Calculated properties

## Ni₂TmB₂C (space group No. 139)
r2SCAN results
elastic constant (C11): 308 GPa
elastic constant (C12): 167 GPa
elastic constant (C13): 140 GPa
elastic constant (C33): 312 GPa
elastic constant (C44): 63.5 GPa
elastic constant (C66): 153 GPa

## MgIn₂B₂O₆ (space group No. 2)
r2SCAN results
elastic constant (C44): 35.0 GPa
elastic constant (C55): 27.2 GPa
elastic constant (C66): 49.3 GPa
elastic constant (C14): 15.3 GPa
elastic constant (C15): -24.5 GPa
elastic constant (C16): -10.9 GPa

## AgRh₂Ca₈ (space group No. 8)
r2SCAN results
elastic constant (C44): 10.2 GPa
elastic constant (C55): 13.5 GPa
elastic constant (C66): 3.8 GPa
elastic constant (C15): -6.0 GPa
elastic constant (C25): 0.3 GPa
elastic constant (C35): 4.6 GPa

## ZrF₄ (space group No. 15)
r2SCAN results
elastic constant (C46): -2.8 GPa

## C₂HAg₂ClN₂S₂ (space group No. 14)
r2SCAN+rVV10 results
elastic constant (C44): 8.1 GPa
elastic constant (C55): 2.5 GPa
elastic constant (C66): 5.1 GPa
elastic constant (C15): -0.7 GPa
elastic constant (C25): -2.9 GPa
elastic constant (C35): -1.3 GPa

## Mg₃Mn₅O₁₆B₄ (space group No. 1)
r2SCAN+U results
elastic constant (C11): 182 GPa
elastic constant (C12): 75.8 GPa
elastic constant (C13): 74.1 GPa
elastic constant (C22): 313 GPa
elastic constant (C23): 97.9 GPa
elastic constant (C33): 274 GPa

## NaSO2 (space group P2/c)
r2SCAN results
remark: elastically unstable
elastic constant (C46): 14.5 GPa

## ordered LaSe₀.₂₅S₀.₇₅ (space group No. 65)
r2SCAN+rVV10 results
elastic constant (C44): 21.5 GPa
elastic constant (C55): 89.3 GPa
elastic constant (C66): 22.5 GPa

## CaV2O5 (space group Pmmn)
r2SCAN+U results
elastic constant (C11): 181 GPa
elastic constant (C12): 95.1 GPa
elastic constant (C13): 52.6 GPa
elastic constant (C22): 180 GPa
elastic constant (C23): 35.9 GPa
elastic constant (C33): 82.3 GPa

## USc₆O₁₂ (space group No. 148)
r2SCAN results
elastic constant (C15): 6.6 GPa

## Bi₂O₂Se (space group No. 15)
r2SCAN+rVV10 results
elastic constant (C46): -8.0 GPa

## scheelite YLiF₄
r2SCAN results
elastic constant (C16): 12.9 GPa

## V2W5Mo5 (space group C2/m)
r2SCAN results
elastic constant (C46): 17.5 GPa

## Ti3Ir3Al2 (space group R3m)
r2SCAN results
elastic constant (C11): 377 GPa
elastic constant (C12): 134 GPa
elastic constant (C13): 122 GPa
elastic constant (C33): 366 GPa
elastic constant (C44): 111 GPa
elastic constant (C14): -15.5 GPa

## CaV(BO3)2 (space group P-1)
r2SCAN+U results
elastic constant (C45): -1.1 GPa
elastic constant (C46): -21.0 GPa
elastic constant (C56): 24.1 GPa

## Cs2Al2O(PO4)2 (space group P-1)
r2SCAN results
elastic constant (C44): 14.0 GPa
elastic constant (C55): 25.0 GPa
elastic constant (C66): 20.9 GPa
elastic constant (C14): 0.1 GPa
elastic constant (C15): 0.8 GPa
elastic constant (C16): 2.2 GPa

## Al₃PdCa₃Si₂ (space group No. 189)
r2SCAN results
elastic constant (C11): 133 GPa
elastic constant (C12): 37.9 GPa
elastic constant (C13): 45.7 GPa
elastic constant (C33): 148 GPa
elastic constant (C44): 69.8 GPa

## NbAgS₄ (space group No. 1)
r2SCAN results
elastic constant (C11): 133 GPa
elastic constant (C12): 11.5 GPa
elastic constant (C13): 15.4 GPa
elastic constant (C22): 49.0 GPa
elastic constant (C23): 30.3 GPa
elastic constant (C33): 55.8 GPa

## C₉H₁₀N₄S₂ (space group No. 2)
r2SCAN+rVV10 results
elastic constant (C45): 1.3 GPa
elastic constant (C46): -3.1 GPa
elastic constant (C56): 0.2 GPa

## Ti₃Mn₅Ca₅Sr₃O₂₄ (space group No. 1)
r2SCAN+U results
elastic constant (C44): 104 GPa
elastic constant (C55): 118 GPa
elastic constant (C66): 119 GPa
elastic constant (C14): -9.4 GPa
elastic constant (C15): -4.9 GPa
elastic constant (C16): -3.4 GPa

## In₂ZnY₂ (space group No. 12)
r2SCAN results
elastic constant (C11): 127 GPa
elastic constant (C12): 41.5 GPa
elastic constant (C13): 31.2 GPa
elastic constant (C22): 113 GPa
elastic constant (C23): 54.2 GPa
elastic constant (C33): 116 GPa

## Sc₂BaO₄ (space group No. 62)
r2SCAN results
elastic constant (C11): 240 GPa
elastic constant (C12): 73.4 GPa
elastic constant (C13): 109 GPa
elastic constant (C22): 303 GPa
elastic constant (C23): 93.8 GPa
elastic constant (C33): 226 GPa

## AlTa₃N (space group No. 63)
r2SCAN results
elastic constant (C11): 345 GPa
elastic constant (C12): 209 GPa
elastic constant (C13): 190 GPa
elastic constant (C22): 321 GPa
elastic constant (C23): 124 GPa
elastic constant (C33): 405 GPa

## Ga₃AsS₃ (space group No. 8)
r2SCAN results
elastic constant (C11): 94.4 GPa
elastic constant (C12): 10.7 GPa
elastic constant (C13): 19.7 GPa
elastic constant (C22): 116 GPa
elastic constant (C23): 27.1 GPa
elastic constant (C33): 88.2 GPa

## InFe₄BaO₇ (space group No. 4)
r2SCAN+U results
elastic constant (C46): -1.9 GPa

## BaAu2Ga6 (space group P4/mmm)
r2SCAN results
elastic constant (C11): 106 GPa
elastic constant (C12): 35.2 GPa
elastic constant (C13): 51.4 GPa
elastic constant (C33): 114 GPa
elastic constant (C44): 36.0 GPa
elastic constant (C66): 10.2 GPa

## AlMg₃Sr (space group No. 11)
r2SCAN results
elastic constant (C11): 58.3 GPa
elastic constant (C12): 18.1 GPa
elastic constant (C13): 20.7 GPa
elastic constant (C22): 60.9 GPa
elastic constant (C23): 25.9 GPa
elastic constant (C33): 51.1 GPa

## SnMnF₄ (space group No. 5)
r2SCAN+U+rVV10 results
remark: elastically unstable
elastic constant (C11): 66.7 GPa
elastic constant (C12): 10.1 GPa
elastic constant (C13): 19.7 GPa
elastic constant (C22): 66.1 GPa
elastic constant (C23): 24.8 GPa
elastic constant (C33): 53.0 GPa

## NiO2F (space group P-1)
r2SCAN+U+rVV10 results
elastic constant (C11): 201 GPa
elastic constant (C12): 33.8 GPa
elastic constant (C13): 15.2 GPa
elastic constant (C22): 197 GPa
elastic constant (C23): 12.7 GPa
elastic constant (C33): 28.3 GPa

## SrNi2Zn3 (space group Cmcm)
r2SCAN results
elastic constant (C11): 111 GPa
elastic constant (C12): 61.0 GPa
elastic constant (C13): 41.9 GPa
elastic constant (C22): 139 GPa
elastic constant (C23): 72.5 GPa
elastic constant (C33): 155 GPa

## Cu₄MgLa₂Si₃ (space group No. 115)
r2SCAN results
elastic constant (C11): 180 GPa
elastic constant (C12): 44.5 GPa
elastic constant (C13): 72.8 GPa
elastic constant (C33): 137 GPa
elastic constant (C44): 66.7 GPa
elastic constant (C66): 55.8 GPa

## MgCa₂BaSi₂O₈ (space group No. 164)
r2SCAN results
elastic constant (C11): 191 GPa
elastic constant (C12): 77.7 GPa
elastic constant (C13): 59.1 GPa
elastic constant (C33): 276 GPa
elastic constant (C44): 61.2 GPa
elastic constant (C14): -9.2 GPa